We ran r²SCAN's harmonic phonons, and in part a learned potential's expansion of a structure that it relaxed and DFT didn't on BeHgTe2 in I-42d, #122 and found that its zero-point renormalisation (ZPR) of the bandgap using r2SCAN phonons is -87 meV, its ΔEg(300 K) vs. the clamped-nuclei gap (r²SCAN phonons) is -218 meV and its slope of Eg(T) near 300 K with phonons from r2SCAN is -0.576 meV/K.
When the (113) surface of Ba2Fe3PdGe4 in P42/mcm is calculated with r²SCAN (remark: perhaps lowered by a distortion), the surface energy is 0.79 J/m2.